Computed values

compound & case & method & remark & E$_{seg}$ relative to a substitutional site in bulk Ir (negative if bound) [eV] \\
\hline
Si solute atom at the [1-10]-axis Σ11 symmetric tilt CSL boundary on the (113) plane of fcc Ir & substituting for Ir 1.3 Å from the boundary plane, one solute atom per 0.86 nm² & r2SCAN & this method missed its lab check & -0.54 \\